Calculated properties

Calculations on C6* chain scission to 2 CCC* on Ru(101̄5) (chain-C6: a chain of bare carbon atoms) with r2SCAN+rVV10//rev-vdW-DF2 (remark: the same calculation in rev-vdW-DF2 missed its lab check) yield an activation barrier from the adsorbed reactant of 1.24 eV.

Calculations on CCCCO* → CCC* + CO* on Mo(110) with r2SCAN+rVV10//rev-vdW-DF2 (remark: the same calculation in rev-vdW-DF2 missed its lab check) yield an activation barrier from the adsorbed reactant of 0.69 eV.